DFT results

SrLaY2Co (P4/mmm), neutral Y-on-Sr antisite, 30-atom cell, from the pure elements by SOGGA (remark: doubtful: it includes the strain energy of another functional's geometry) -> defect formation energy 0.22 eV
monoclinic Sr6AgIn (No. 12), neutral In-on-Sr antisite (InSr) (13-fold site), 32-atom cell, chemical potentials of the pure elements by PBEsol -> defect formation energy 0.31 eV
KICl2 (C2/c), neutral Cl vacancy, 32-atom cell, from the pure elements by PBEsol -> defect formation energy 1.79 eV
orthorhombic MgHfNi2Bi2 (No. 43), neutral Hf-site vacancy (VHf), 24-atom cell, chemical potentials of the pure elements by PET-OMat-S+D3(BJ) (machine-learned potential) -> defect formation energy 2.42 eV
tetragonal Nb2WMo (No. 123), neutral Nb-site vacancy (VNb), 32-atom cell, chemical potentials of the pure elements by HSE06 (remark: doubtful: it includes the strain energy of another functional's geometry) -> defect formation energy 5.43 eV
rhombohedral Al2PAs (No. 166), neutral As-site vacancy (VAs), 32-atom cell, chemical potentials of the pure elements by PET-OMAD-S (machine-learned potential) -> defect formation energy 1.37 eV
trigonal Sr3PtGa3Ge2 (No. 157), neutral Pt-on-Ga antisite (PtGa), 27-atom cell, chemical potentials of the pure elements by r2SCAN+rVV10 -> defect formation energy -0.19 eV
monoclinic BiTeO4 (No. 9), neutral O-site vacancy (VO) (site 3 of 8), 24-atom cell, chemical potentials of the pure elements by HSE06 (remark: doubtful: it includes the strain energy of another functional's geometry) -> defect formation energy 2.28 eV
hexagonal Sc2HfB6 (No. 191), neutral interstitial B (B_i), 27-atom cell, chemical potentials of the pure elements by r2SCAN -> defect formation energy 4.22 eV
GaNbO4 (I41md), neutral Nb-on-Ga antisite, 36-atom cell, from the pure elements by optB86b-vdW (remark: doubtful: it includes the strain energy of another functional's geometry) -> defect formation energy -1.52 eV
orthorhombic TaW3S4Se4 (No. 25), neutral Se-site vacancy (VSe) (next to 3 W), 24-atom cell, chemical potentials of the pure elements by MS0 (remark: doubtful: it includes the strain energy of another functional's geometry) -> defect formation energy 3.16 eV
tetragonal TaRu2RhAl2 (No. 99), neutral Rh-site vacancy (VRh) (site 1 of 2), 48-atom cell, chemical potentials of the pure elements by PBEsol -> defect formation energy 2.86 eV
Ca2RhPt3Si4 (P-4m2), neutral Pt vacancy (4-fold site), 40-atom cell, from the pure elements by LDA (remark: doubtful: it includes the strain energy of another functional's geometry) -> defect formation energy 3.04 eV
tetragonal PtPdSi (No. 129), neutral Pt-on-Pd antisite (PtPd), 24-atom cell, chemical potentials of the pure elements by optB88-vdW (remark: doubtful: it includes the strain energy of another functional's geometry) -> defect formation energy 0.14 eV
triclinic LaRhAl11 (No. 2), neutral La-on-Al antisite (LaAl) (next to 12 Al, 1 La and 1 Rh), 26-atom cell, chemical potentials of the pure elements by PET-MAD-S 1.6 (machine-learned potential) -> defect formation energy 0.34 eV
tetragonal Ca2PdNi3As4 (No. 115), neutral Ni-site vacancy (VNi) (4-fold site), 30-atom cell, chemical potentials of the pure elements by HSE06 (remark: doubtful: it includes the strain energy of another functional's geometry) -> defect formation energy 0.64 eV
melilite-type Be2Y2SiO7, neutral interstitial Y (Y_i), 48-atom cell, chemical potentials of the pure elements by HSE06 (remark: doubtful: it includes the strain energy of another functional's geometry) -> defect formation energy 8.09 eV
rhombohedral KInO2 (No. 166), neutral interstitial K (K_i), 28-atom cell, chemical potentials of the pure elements by MS0 (remark: doubtful: it includes the strain energy of another functional's geometry) -> defect formation energy 5.15 eV
tetragonal NpSi3 (No. 123), neutral Si-site vacancy (VSi) (site 2 of 2), 32-site supercell, μ_Np at the Np-rich limit by PBEsol -> defect formation energy 1.59 eV
Mg2Cd3S3Te2 (Cm), neutral H interstitial, 30-atom cell, from the pure elements by HSE06 (remark: doubtful: it includes the strain energy of another functional's geometry) -> defect formation energy 1.43 eV
trigonal YCo2P2 (No. 164), neutral Co-site vacancy (VCo), 30-atom cell, chemical potentials of the pure elements by PET-OMat-S (machine-learned potential) -> defect formation energy 1.74 eV
rhombohedral Y3Rh2 (No. 148), neutral N at an interstitial site (N_i), 30-atom cell, chemical potentials of the pure elements by OFR2 (remark: doubtful: it includes the strain energy of another functional's geometry) -> defect formation energy -2.99 eV
monoclinic Mg2CdZn2O5 (No. 5), neutral O-site vacancy (VO) (next to 2 Mg and 2 Zn), 30-atom cell, chemical potentials of the pure elements by PBEsol -> defect formation energy 4.69 eV
MgAg2TiSe4 (I-4), neutral Ag-on-Ti antisite, 32-atom cell, from the pure elements by MACE-MPA-0+D3(BJ) (machine-learned potential) -> defect formation energy 4.03 eV